Simulation summary

| crystal | space group | case | method | ΔEf [eV/atom] |
|---|---|---|---|---|
| MnCo3Al2Ga2 | P4/mmm, tetragonal | SL with (m, n) = (4, 4) | PET-OMat-S (machine-learned potential) | -0.4 |